LiPN2 (I-42d) was studied in r2SCAN, where its net magnetization equals 0.00 μ_B/atom.
Within r2SCAN, ScMg₆Ti₂C (P3̄m1) (remark: the magnetic order is undecided) is found to have a net magnetization of 0.00 μ_B/atom.
TaAlB₄ (P6/mmm) was studied in PBEsol, where its net magnetization equals 0.00 μ_B/atom.
NaLiCdTe₂ (P3m1) was studied in r2SCAN+rVV10, where its net magnetization equals 0.00 μ_B/atom.